{"formula": "CaNi2SiAs", "sg": "P4/nmm", "xc": "r2SCAN+rVV10", "mass density [g/cm^3]": 5.60, "energy relative to the most stable decomposition products [meV per atom]": 121, "cohesive energy Ec [eV atom⁻¹]": 4.70, "DOS at EF [per eV per atom]": 0.57}
{"formula": "CrAgNaF6", "sg": "C2/c, #15", "xc": "r2SCAN+U", "mass density [g/cm^3]": 4.22, "DOS at EF [per eV per atom]": 0.178}
{"formula": "NpTl3F8", "sg": "I4/mmm, #139", "xc": "r2SCAN meta-GGA", "mass density [g/cm^3]": 7.34, "energy relative to the most stable decomposition products [meV per atom]": 41, "cohesive energy Ec [eV atom⁻¹]": 4.27}
{"formula": "Mo2Fe3O10", "sg": "P-1, #2", "xc": "r2SCAN+U", "mass density [g/cm^3]": 4.24, "energy relative to the most stable decomposition products [meV per atom]": 55}
{"formula": "IrPS", "sg": "Pca21, #29", "lab value": "IrPS (pyrite type): density = 9.4 g/cm³ (298 K, X-ray density)", "xc": "DFT (PBE)", "mass density [g/cm^3]": 9.19, "energy relative to the most stable decomposition products [meV per atom]": -182, "cohesive energy Ec [eV atom⁻¹]": 5.39}
{"formula": "CdIn2O4", "sg": "Imma", "lab value": "CdIn2O4 (spinel, Fd-3m): density = 6.92 g/cm³ (powder)", "xc": "r2SCAN meta-GGA", "mass density [g/cm^3]": 6.98, "energy relative to the most stable decomposition products [meV per atom]": 74, "cohesive energy Ec [eV atom⁻¹]": 4.09}
{"formula": "Cs2Au2ICl5", "sg": "Pmm2", "xc": "r2SCAN+rVV10", "mass density [g/cm^3]": 5.13, "energy relative to the most stable decomposition products [meV per atom]": 7, "cohesive energy Ec [eV atom⁻¹]": 2.95}
{"formula": "wurtzite ZnS", "sg": "P63mc", "lab value": "density = 4.09 g/cm³ (wurtzite 2H, X-ray density); ZnS (phase not stated): cohesive energy = 615.51 kJ/mol (enthalpy of atomisation at 298.15 K)", "xc": "DFT (PBE)", "mass density [g/cm^3]": 4.01, "energy relative to the most stable decomposition products [meV per atom]": 3, "cohesive energy Ec [eV atom⁻¹]": 2.90}